Q: What does DFT (r2SCAN) give for C3Nb2Ti (001) (I4/mmm)?
A: The surface formation energy is 1.32 J m-2.

Task: estimate the r²SCAN+rVV10 result for the (010) surface of V7SbO20 (P1) (remark: may be polar).
Answer: surface formation energy 0.60 J m-2

Q: What does DFT (r2SCAN) give for B5Nb5Ni2 (021) (Cmcm) (no spin)?
A: The surface formation energy is 3.22 J m-2.

Q: What does DFT (r2SCAN) give for Hf2In8O15 (110) (C2/c)?
A: The surface formation energy is 0.52 J m-2.